Within ωB97X-D3(BJ), the product complex for the gas-phase ligand-exchange reaction NbF$_5$ + In(CH$_3$)$_3$ → Nb(CH$_3$)F$_4$ + In(CH$_3$)$_2$F (multiplicity: singlet) is found to have a r(Nb–F) of the scissile bond of 2.07 Å, a Mayer bond order of the reaction's scissile Nb–F bond of 0.47, a r(In–C) of the scissile bond of 4.76 Å, a Mayer bond order of the reaction's scissile In–C bond of 0.00, a Nb-C internuclear distance for the bond formed in going from reactants to products of 2.13 Å and a MBO(Nb–C) for the bond formed during the reaction of 1.12.